transition-state theory on ωB97M-V//r2SCAN+rVV10 run on amorphous SiO2 with 4.1 OH per nm², MoO2Cl2 adsorbed on a full inhibitor layer of benzotriazole (bound by benzotriazole + OH* → C6H4N3* + H2O; 2.1 per nm²), less one molecule per cell,, 1.45 nm² cell, gas at 10 Pa (remark: not checked against measurements; a better pose may have been missed; one patch of a glass that a learned potential made; the reference layer relaxed to a lower form; the slab has a lower form; with estimated vibrations) finished: log10 of the fractional coverage of physisorbed or chemisorbed intact molecules in equilibrium with the gas at 400 °C, not counting reactions = -6.4